Computed values

optB86b-vdW gives Ru₃ZrC in Pm-3m an E_form of -0.36 eV/atom. r2SCAN meta-GGA gives KNO₂ in Cm an E_form of -0.99 eV/atom. As measured, KNO2 (Cm) has a formation enthalpy of -370.2 kJ/mol (monoclinic, 298 K). MS2 gives Ru₃HfB in Pm-3m an E_form of -0.45 eV/atom. r2SCAN meta-GGA predicts that MgAu₂SrGe in Imm2 has an E_form of -0.61 eV/atom. r2SCAN meta-GGA gives HgMgCaF₆ in Imm2 an E_form of -3.14 eV/atom. rev-vdW-DF2 predicts that Al₃Ta₅ZrC₃ in Cm (remark: doubtful: it includes the strain energy of another functional's geometry) has an E_form of -0.59 eV/atom. SevenNet-l3i5 (machine-learned potential) predicts that Cs2AuBr in P4/mmm has an E_form of -1.08 eV/atom. WC predicts that CaY2SnO6 in R3 (remark: doubtful: it includes the strain energy of another functional's geometry) has an E_form of -2.97 eV/atom. DFT-LDA gives ZnAuTiMg in F-43m an E_form of -0.36 eV/atom. PET-OMat-S (machine-learned potential) predicts that HgCd₅S₆ in P31m has an E_form of -0.56 eV/atom. PET-OMat-S (machine-learned potential) gives Ca₂LiNS in P4/mmm an E_form of -1.25 eV/atom. RPA@r2SCAN gives LaSH in P-6m2 an E_form of -1.78 eV/atom. r2SCAN meta-GGA predicts that Rh₂Re in Immm has an E_form of -0.14 eV/atom. GGA-PBEsol gives IrPtCu2Al4 in Cmm2 an E_form of -0.62 eV/atom. rSCAN predicts that Sc₂CuPd in Fm-3m has an E_form of -0.61 eV/atom. HSE06 hybrid DFT gives AgSc4AlSe8 in P-42m an E_form of -1.37 eV/atom. DFT-LDA gives Y3NO3 in R-3m (remark: doubtful: it includes the strain energy of another functional's geometry) an E_form of -3.40 eV/atom. r2SCAN meta-GGA gives Ru3Rh2Pt in P3m1 an E_form of 0.04 eV/atom. HSE06 hybrid DFT gives TiZr₂Zn₃N₆ in C2/m an E_form of -0.89 eV/atom. SCAN+rVV10 gives stannite CdCu₂SiTe₄ an E_form of -0.17 eV/atom. OFR2 gives AuNaGeSe₂ in P2/c an E_form of -0.40 eV/atom. r2SCAN meta-GGA predicts that AuRb₃C₄N₄ in R3c has an E_form of -0.27 eV/atom. HSE06 hybrid DFT predicts that WMgO₄ in I4₁/a has an E_form of -2.33 eV/atom. Experiment gives WMgO4 (P2/c) a formation enthalpy of -2.495 eV/atom (298 K). GGA-PBEsol gives RhLiKRbH₆ in P3m1 an E_form of -0.43 eV/atom. PET-MAD-S 1.6 (machine-learned potential) gives kesterite SnZnAgCuS₄ an E_form of -0.55 eV/atom. vdW-DF3-opt1 gives TiZrPSe₂ in P2/m an E_form of -1.28 eV/atom. r2SCAN meta-GGA predicts that Ti₂Ge in P6₃/mmc has an E_form of -0.61 eV/atom. r2SCAN meta-GGA gives Ge4S2Se5Te in P3m1 (remark: doubtful: it includes the strain energy of another functional's geometry) an E_form of -0.12 eV/atom. WC gives HfGeN₂O in I4mm an E_form of -1.30 eV/atom. DFT-LDA predicts that HfTi₂Sb in P4/mmm has an E_form of -0.38 eV/atom. MACE-MPA-0 (machine-learned potential) predicts that CaLaPdCu in Amm2 has an E_form of -0.49 eV/atom. LAK predicts that InZnTi₄N₂ in P-6m2 (remark: doubtful: it includes the strain energy of another functional's geometry) has an E_form of -1.06 eV/atom.